{"formula": "gaseous PtMe3(NH2)", "case": "name: amidotrimethylplatinum", "xc": "r²SCAN-D4//ωB97X-D3(BJ)", "remark": "not checked against measurements", "vertical ionization energy [eV]": 8.13, "adiabatic ionization energy [eV]": 7.39, "vertical electron affinity [eV]": 0.39, "adiabatic electron affinity [eV]": 1.43}